{"formula": "Sr4PdSe3", "sg": "Cmcm", "xc": "r2SCAN+rVV10", "shear modulus [GPa]": 27, "Young's modulus of elasticity [GPa]": 67}
{"formula": "Ti4C3N", "sg": "R-3m", "xc": "r2SCAN", "shear modulus [GPa]": 210, "Young's modulus of elasticity [GPa]": 502}